Computed values

Formula  Space group  System  Method  Remark  Result
Sn2CdSeTe2  P3m1  As substituting for Se, 1 in 4  DFT-r2SCAN  doubtful  electronic density of states near the Fermi level (within about 0.4 eV) 0.223 states/eV per atom
Cu2Al3  P-3m1, no. 164  Al-site Hg (Hg_{Al}) (11-fold site), under +1.6% of biaxial strain in the (0001) plane, 1 in 27  DFT-PBE  -  electronic density of states near the Fermi level (within about 0.4 eV) 0.290 states/eV per atom
Si4GeC3  P-43m, no. 215  neutral C-on-Ge antisite defect (C_{Ge}), 32-atom cell  SCAN  -  electronic density of states near the Fermi level (within about 0.4 eV) 0.061 states/eV per atom
2H-BaCoO3  P63/mmc, no. 194  neutral Ba monovacancy (V_{Ba}), 30-atom cell  DFT-PBEsol  -  electronic density of states near the Fermi level (within about 0.4 eV) 0.429 states/eV per atom; spin polarization P close to the Fermi level -71.35 %; total spin moment per cell 8.001 μ_B; maximum atom-resolved spin moment 0.944 μ_B
FeB4  Pnnm  -  DFT-PBEsol  -  electronic density of states near the Fermi level (within about 0.4 eV) 0.357 states/eV per atom
TaNbMoP3  R3, no. 146  -  revPBE  -  electronic density of states near the Fermi level (within about 0.4 eV) 0.380 states/eV per atom
Co4Cu3Ag  P-6m2, no. 187  -  optB86b-vdW  -  electronic density of states near the Fermi level (within about 0.4 eV) 1.039 states/eV per atom; spin polarization P close to the Fermi level -64.98 %; maximum atom-resolved spin moment 1.541 μ_B
RuCo2NiSi8  Pmmm, no. 47  -  DFT-PBEsol  -  electronic density of states near the Fermi level (within about 0.4 eV) 0.335 states/eV per atom
Hf8C5  R-3m, no. 166  -  DFT-PBEsol  -  electronic density of states near the Fermi level (within about 0.4 eV) 0.406 states/eV per atom
C15 YIr2  -  Y-site Zr (Zr_{Y}), 1 in 8  DFT-PBEsol  -  electronic density of states near the Fermi level (within about 0.4 eV) 0.745 states/eV per atom
Na  Im-3m, no. 229  -  WC  -  electronic density of states near the Fermi level (within about 0.4 eV) 0.465 states/eV per atom
W  Im-3m  neutral W vacancy, 32-atom cell  DFT-PBE  -  electronic density of states near the Fermi level (within about 0.4 eV) 0.457 states/eV per atom
Ag3In3Sn2  P3m1, no. 156  In-site Zn (Zn_{In}) (next to 9 In and 3 Sn), 1 in 12  DFT (LDA)  -  electronic density of states near the Fermi level (within about 0.4 eV) 0.390 states/eV per atom
GaAl  R-3m  In substituting for Al, 1 in 16  DFT (LDA)  doubtful  electronic density of states near the Fermi level (within about 0.4 eV) 0.412 states/eV per atom
TiSnS2Te2  P3m1, no. 156  Sn-site Sb (Sb_{Sn}), 1 in 4  r2SCAN+D3(BJ)  -  electronic density of states near the Fermi level (within about 0.4 eV) 0.400 states/eV per atom
ScTaB4  Pmmm  neutral H interstitial, 24-atom cell  optB88-vdW  -  electronic density of states near the Fermi level (within about 0.4 eV) 0.141 states/eV per atom
TiNbN2  P4/mmm, no. 123  -  DFT-r2SCAN  -  electronic density of states near the Fermi level (within about 0.4 eV) 0.450 states/eV per atom
TiMoS4  P-6m2, no. 187  -  PBE+D3(BJ)  -  electronic density of states near the Fermi level (within about 0.4 eV) 0.229 states/eV per atom
MnSb  P63/mmc, no. 194  (11-20) surface plane, 4.0 Å film  DFT-PBEsol  -  electronic density of states near the Fermi level (within about 0.4 eV) 0.653 states/eV per atom; spin polarization P close to the Fermi level -28.27 %; maximum atom-resolved spin moment 3.020 μ_B
WRuO4  Cmmm  N substituting for O (next to 2 Ru and 1 W), under -2% of biaxial strain in the (010) plane ({110} on the underlying tetragonal axes), 6.25% N  DFT-PBE  doubtful: the average over energy may be far from the value at the Fermi level itself, and can even change the other way  electronic density of states near the Fermi level (within about 0.4 eV) 0.444 states/eV per atom
NbW2MoSe8  P-6m2, no. 187  -  rev-vdW-DF2  -  electronic density of states near the Fermi level (within about 0.4 eV) 0.252 states/eV per atom
WVS2Se2  P3m1, no. 156  -  DFT-PBEsol  -  electronic density of states near the Fermi level (within about 0.4 eV) 0.319 states/eV per atom; spin polarization P close to the Fermi level -14.98 %; maximum atom-resolved spin moment 0.680 μ_B
FeB-type TiSi  Pnma, no. 62  neutral interstitial Si (Si_{i}), 32-atom cell  DFT-r2SCAN  -  electronic density of states near the Fermi level (within about 0.4 eV) 0.428 states/eV per atom
C49 ZrSi2  -  -  LAK  -  electronic density of states near the Fermi level (within about 0.4 eV) 0.220 states/eV per atom